Compound; Space group; Functional; Remark; Result
W3Fe; Fm-3m; DFT-PBEsol; without LO-TO splitting; highest-frequency Γ mode without LO–TO splitting 207 cm⁻¹
TiSn2PtSe8; Cm; DFT (LDA); doubtful: it includes the strain energy of another functional's geometry; formation energy from the elements -0.5 eV atom⁻¹
Pb2Sr3Ba3SbGe3; C2; HSE12s; -; D(E) averaged from about 0.4 eV below to about 0.4 eV above EF 0.450 states/eV per atom
Fe2In2SbTe3; Imm2; hybrid DFT (HSE06); -; total magnetic moment per atom 0.9 μ_B/atom